{"compound": "zinc-blende SiGe", "space_group": "F-43m", "system": "P on Ge's site next to a vacancy of Si, an ordered alloy, charge -2, spin 1/2, about Cs symmetry, nucleus: Ge with 4 Si at 2.41 to 2.44 Å, 4.19 Å from the atom with the most spin, mean of 2 alike", "method": "PBEsol on HSE06 geometries", "remark": "rough, as it's sensitive to the k-mesh; the isotropic part lacks core polarization", "a_iso(⁷³Ge) [MHz]": -5.37, "⁷³Ge dipolar hyperfine constant T (A∥ = a_iso + 2T) [MHz]": -1.40}